Computed values

Formula & System & Functional & Remark & Result \\
\hline
adsorbate layer of CO on NiAl(100) with Al termination & simulation cell of 1.0 nm² in the surface plane & RPBE//rev-vdW-DF2 & not checked against measurements; lies above a mixture of thinner and denser layers in rev-vdW-DF2 & mean adsorption energy per adsorbate (negative if bound) (6.0 per nm²) -0.55 eV; mean adsorption energy per adsorbate (negative if bound) (8.0 per nm²) -0.36 eV \\
adlayer of 1,5-cyclooctadiene on the Ir(100) surface & 1.86 nm² cell, cod: 1,5-cyclooctadiene & RPBE//rev-vdW-DF2 & not checked against measurements & mean adsorption energy per adsorbate (negative if bound) (0.5 per nm²) -0.87 eV; mean adsorption energy per adsorbate (negative if bound) (1.1 per nm²) -0.80 eV; mean adsorption energy per adsorbate (negative if bound) (1.6 per nm²) -0.48 eV; mean adsorption energy per adsorbate (negative if bound) (2.7 per nm²) -0.31 eV; mean adsorption energy per adsorbate (negative if bound) (3.2 per nm²) -0.02 eV \\